DFT results

Task: estimate the r2SCAN+U result for Co2As2O5 in Pccn, #56 (remark: the magnetic order is undecided).
Answer: maximum magnetic moment on an individual atom 2.60 Bohr magnetons, spontaneous magnetization 0.00 T and energy advantage of parallel spin alignment over the best alternative arrangement -1 meV per magnetic atom